formula, symmetry, system, method, remark, "defect formation energy ΔHD,q (q = 0, EF = EV) [eV]", "defect formation energy ΔHD,q (q = -3, EF = EV) [eV]", "defect formation energy ΔHD,q (q = -4, EF = EV) [eV]"
Cu2HfSe3, C2/m, "Hf vacancy, in the growth that favours it most", r²SCAN with HSE06 band edges, further charges may be stable, 2.25, 3.97, 5.68